Calculated properties

Within rev-vdW-DF2, Zr(C2H5)Br3 on Al-terminated D0₂₃-ZrAl3(110) is found to have a shortest bond from adsorbate Zr to surface Al of 2.92 Å, a shortest bond from adsorbate Zr to surface Zr of 3.00 Å, a shortest bond from adsorbate Br to surface Al of 2.55 Å, a shortest bond from adsorbate C to surface Al of 2.21 Å, a longest Zr-Br bond length within the adsorbate of 2.73 Å and a Zr-C bond length within the adsorbate of 2.48 Å.